| Formula | Symmetry | Method | Shortest Ag–S distance [angstrom] | Shortest Ag–Se distance [angstrom] |
|---|---|---|---|---|
| Ag6Se2S | C2/c | DFT (r2SCAN) | 2.40 | 2.53 |